Simulation summary

compound & theory & remark & E$_{HOMO}$ − E$_{VBM}$,bulk [eV] & lowest unoccupied level relative to the bulk CBM [eV] \\
\hline
the Σ3 (55-7)/(-1-13)[1-10] asymmetric tilt grain boundary in diamond-cubic Si & r2SCAN & from thin grains and few k-points, so it can be tenths of an eV off; a lower structure may exist; the boundary was relaxed in a higher electronic state & -0.16 & -0.27 \\